Calculated properties

formula  symmetry  case  theory  remark  result
H-covered Si(100)-p(2×1) with all dimers doubly occupied (one H per dimer Si)  -  O atom (in C5H6F3O2; bonded to C, and to Si of the surface; accepting an H bond from O) of reacted trifluoroacetylacetone (enol) (turned into C5H6F3O2 (with H from the slab, on Si)), surface concentration Γ = 0.85 nm⁻²  PBEsol ΔSCF on r2SCAN+rVV10 geometries  not checked against measurements; other products may be lower  core-level O 1s binding-energy shift (relative to O bonded to C in gaseous Htfac) -1.22 eV
Al vacancy near the SiO₂/polar-Al₀.₂₅Ga₀.₇₅N interfaces  -  3.1 Å deep in Al₀.₂₅Ga₀.₇₅N, measured from interface 1 (metal-polar (0001) face of Al₀.₂₅Ga₀.₇₅N against SiO₂), 4 N neighbours  DFT-HSE06  one site in one model; this method missed its lab check  a_iso (14N, atom with the most spin, q = -2) 37.4 MHz
bare (111)-oriented platinum surface  -  reacted HBr (split into Br (on Pt) and H (on Pt)), surface concentration Γ = 0.94 nm⁻²  r2SCAN on r2SCAN+rVV10 geometries  other products may be lower  work function of the adsorbate-covered surface 5.47 eV
polar orthorhombic (Pca21) Hf0.5Zr0.5O2 with Mg on 6.25% of the cation sites and Ta on 12.5% of the cation sites  -  stress-free, one quasi-random Hf13Zr13Ta4Mg2O64 cell, uniform polarization reversal through the tetragonal structure  DFT-PBEsol  the same calculation in r2SCAN+rVV10 missed its lab check; the tetragonal structure is distorted; real films switch at far lower fields  intrinsic switching field from the maximum slope of the energy path, forward 11.0 MV/cm; intrinsic Ec from the steepest slope of the path (backward) 12.1 MV/cm
water-induced Si–C bond rupture in a low-κ organosilicate modeled as a Si(CH₃)(OH)₂-CH₃ cluster in aqueous solution  -  dissociative (D) path, 3 added explicit waters, pure H2O  LC-ωPBE-D3(BJ)/SMD//B3LYP-D4  this method missed its lab check; no saddle was found, so a constrained structure stands in for it  free energy of the second transition state (formation of the Si–O bond) relative to the isolated reactants at 25 °C 123.0 kJ mol⁻¹
silicon dangling bond with two O back-bonds and one Si back-bond near the SiO₂/Si(110) interface  -  1.4 Å into the amorphous SiO2 from interface 1, total charge 0, reaction: among the atoms of Si• + H2S, a step that breaks S-H and forms Si-H  HISS  one path at one site in one model; a more direct path may be much lower; not checked against measurements  apparent activation energy relative to the separated neutral dangling bond and gas-phase H₂S 0.96 eV
a-TiO₂  -  reaction Ti-O + H2S → Ti-SH + H-O of one molecule with one Ti-O bond, at a typical 1.96 Å bond making Ti–O–Ti angles of 99° and 102°, target Ti bonded to 6 O, leaving O to 3 Ti  r2SCAN on r2SCAN+rVV10 geometries  the same calculation in r2SCAN+rVV10 missed its lab check on reaction energies; a learned potential made the glass; other bonds change too; the search is unsure in glasses with a metal; the attacked bond doesn't fully break  energy of the product minus that of the free molecule plus the empty glass 2.84 eV
O ingress at the Si-terminated (101̄2) face of TaSi₂  -  most weakly bound O adatom at a coverage of 9.8 atoms/nm² (10 per cell), the rest remaining adsorbed, from its most stable surface site to its most stable subsurface site within 2.15 Å of the surface  RPBE on rescaled rev-vdW-DF2 geometries  not checked against measurements; metastable, as a structure with one of the layer's atoms under the surface lies lower; a whole plane shifted sideways, so it may depend on the slab's size  Ea (overall, without ZPE) 2.18 eV
reaction Ru(C2H5)Cp(CO)2* → Ru(C2H5)Cp(CO)* + CO* on Ru(0001) precovered with 10.1 O per nm²  -  periodic surface cell of 1.59 square nanometres  harmonic transition-state theory on r2SCAN+rVV10//rev-vdW-DF2  the same calculation in rev-vdW-DF2 missed its lab check on clean surfaces' barriers; may be too fast, as any rise to the separated fragments isn't counted  log10 k_fwd (s⁻¹) at 200 °C 12.4; log10 k_fwd (s⁻¹) at 300 °C 12.4; log10 k_fwd (s⁻¹) at 400 °C 12.4
amorphous indium gallium zinc oxide with an atomic ratio of In:Ga:Zn = 1:3:6  -  15 O atoms (those within 4 Å of the defect) at an O vacancy holding one H (charge -1; as H on metal; the missing O was bonded to 1 Ga and 3 Zn; nearest metals Zn at 1.5 Å, Ga at 1.7 Å, Zn at 2.0 Å, Zn at 2.3 Å and Ga at 3.4 Å)  DFT-r2SCAN  not checked against measurements; a learned potential made the glass; metals trap two of the electrons, and in HSE06 such forms are almost never as stable as charge +1; without the cell's charged background, about 0.2 eV higher per unit of positive charge  mean initial-state ΔEB(O 1s) relative to the same atoms with no defect -0.19 eV
β-Si3N4(0001) with 6.0 NH2 and 6.0 NH per nm²  -  band of the rock of CH2 bonded to C and N (mixed with the rock of CH3 bonded to C; rock of CH3 bonded to N; the higher in wavenumber of 2 such; one mode per cell) at the reacting site after the step N-Hf(NH2)(NEtMe)2* + NH3 → N-Hf(NH2)2(NEtMe)* + HNEtMe (earlier: Hf(NEtMe)4 binds at N-H and loses NEtMe as HNEtMe, then NH3 replaces the grafted group's NEtMe with NH2, releasing HNEtMe), 1.5 nm² cell  r2SCAN+rVV10  such values missed their lab check in r2SCAN+rVV10; the product may have lower forms  harmonic frequency ω 1164 cm-1
platinum dialuminide (PtAl₂)  Fm3̄m  Sc_Al  DFT-r2SCAN  -  net Bader charge of scandium 1.61 e; Sc site moment, m(Sc) 0 μ_B; defect relaxation volume 7.5 Å3; shortest scandium-platinum distance 2.63 Å; shortest scandium-aluminum distance 3.03 Å
Ni3Si  Pm-3m  dissolved Ti, rich limits set by the pure elements or spontaneous vacancies, ignoring other compounds  optB86b-vdW on r2SCAN geometries  not checked against measurements  equilibrium Ea for interstitial diffusion from the ground-state site, Ni-rich 5.89 eV; equilibrium Ea for interstitial diffusion from the ground-state site, Si-rich 4.84 eV
amorphous InGaZnO₄ with a low mass density of 5.24 g cm⁻³  -  Ga atom (neighbours O at 1.83, 1.89, 1.97, 1.99 and 2.02 Å; nearest metal Ga at 2.81 Å; 6.76 Å from the defect) at an O vacancy holding one H (charge 0; as H on metal; the missing O was bonded to 2 Ga and 1 Zn; nearest metals Zn at 1.8 Å, Ga at 2.0 Å, Ga at 2.8 Å, Ga at 3.7 Å and Ga at 4.0 Å)  DFT-r2SCAN  not checked against measurements; a learned potential made the glass; this method's Ga and In couplings were 30 to 70% too small in two measured radicals; the isotropic part lacks core polarization; this form is never the stable one in HSE06  isotropic average Tr(A)/3 of the ⁶⁹Ga hyperfine tensor 61.6 MHz; principal value of A(⁶⁹Ga) with the smallest magnitude 59.3 MHz; intermediate-magnitude principal component of the gallium-69 hyperfine interaction 60.1 MHz; largest-magnitude principal value of the ⁶⁹Ga hyperfine tensor 65.3 MHz
ZrSiO4  I41/amd  Y on Zr's site next to interstitial H, charge 0, atom: Y with 8 O at 2.20 to 2.52 Å, part of the defect  DFT-r2SCAN  -  ground-state Bader charge of Y 2.30 e
gaseous RhH2F  -  name: fluorodihydridorhodium  G0W0@ωB97X-D3(BJ)//ωB97X-D3(BJ)  not checked against measurements; a species has a lower, rearranged form  vertical ionization energy from occupied level 7 (counted from the HOMO, degenerate levels as one) 34.1 eV
SiH₂I₂ adsorbed at a hydroxylated β-Ga₂O₃(010) surface with 5.8 singly coordinated and 5.8 bridging OH per nm²  -  coverage 0.73 × 10¹⁴ cm⁻², molecular state  RPBE-D3//r2SCAN+rVV10  not checked against measurements; at best metastable, as a reacted form is lower in r2SCAN+rVV10  E_ads (negative for stable adsorption) -0.59 eV
the reaction SiH3CH3* → CH3* + SiH3* on Si-terminated CoSi2(111) precovered with 5.4 Co per nm²  -  1.12 nm² cell  rev-vdW-DF2  this method missed its lab check on clean surfaces' barriers; only an estimate, as no saddle converged  transition-state energy relative to the gas-phase reactant -1.18 eV
indium zinc oxide (amorphous, 2 In per 1 Zn)  -  In atom (neighbours O at 2.01, 2.01, 2.05 and 2.08 Å; nearest metal In at 3.06 Å; 2.52 Å from the defect) at an O vacancy (charge +2; the missing O was bonded to 4 In; nearest metals In at 2.4 Å, In at 2.5 Å, In at 2.5 Å, In at 2.7 Å and Zn at 3.5 Å)  DFT-r2SCAN  such values missed their lab check, which had only other elements; a learned potential made the glass  ¹¹⁵In quadrupolar coupling constant C_Q 257 MHz; electric-field-gradient (EFG) asymmetry η 0.20
indium zinc oxide (amorphous, 1 In per 2 Zn)  -  O atom (bonded to 2 In and 1 Zn; 2.43 Å from the defect) at interstitial H (charge -1; as H on metal; nearest metals Zn at 1.6 Å, Zn at 1.9 Å, In at 2.2 Å, Zn at 3.0 Å and In at 3.4 Å)  DFT-r2SCAN  such values missed their lab check; a learned potential made the glass; usually not the lowest form at this charge  ¹⁷O C_Q 4.67 MHz; electric-field-gradient (EFG) asymmetry η 0.49
α-SiO₂ (quartz) (101̄0) with 7.6 vicinal Si–OH per nm²  -  etch step (*O)3Si(OH) + HF(g) + HF(g) → (*O)2SiF(OH) + *OH + HF(g) (HF breaking the Si-O back bond, with a second HF as the proton's relay), lateral cell size: 1.31 nm²  HSE06-D3(BJ)//r2SCAN+rVV10  not checked against measurements; a better way to the gas may need less  E_des of the gaseous product 0.71 eV
amorphous In-Ga-Zn oxide (In:Ga:Zn = 10:1:1)  -  O atom (bonded to 3 In and 1 Zn; 2.46 Å from the defect) at an O vacancy (charge +2; the missing O was bonded to 3 In and 1 Zn; nearest metals In at 2.0 Å, Zn at 2.2 Å, In at 2.2 Å, In at 2.9 Å and Zn at 3.1 Å)  DFT-r2SCAN  not checked against measurements; a learned potential made the glass; includes a lasting rearrangement of the glass; without the cell's charged background, about 0.2 eV higher per unit of positive charge; with the core hole its sign may differ  initial-state O 1s binding energy relative to the average for oxygen in the defect-free film 0.38 eV; O 1s binding energy shift in the initial-state approximation, relative to the same atom without the defect 0.43 eV
amorphous Ga-Zn oxide (Ga:Zn = 2:1)  -  Zn atom (bonded to 5 O; 3.65 Å from the defect) at an O vacancy (charge +2; the missing O was bonded to 2 Ga and 1 Zn; nearest metals Ga at 2.0 Å, Ga at 2.3 Å, Zn at 2.5 Å, Ga at 3.1 Å and Ga at 3.4 Å)  HSE06 on r2SCAN geometries  such values missed their lab check; a learned potential made the glass; includes a lasting rearrangement of the glass; the sign means little, as η is near 1  QCC C_Q for Zn-67 -23.6 MHz
Ge(110), with one H on each top Ge atom, after adsorbing 4.4 O per nm²  -  removal of one surface atom as GeO(g), 1.36 nm² cell  r2SCAN+rVV10  not checked against measurements; an upper bound  ΔE_removal at the most favorable site found, with any ligands drawn from the surface 3.95 eV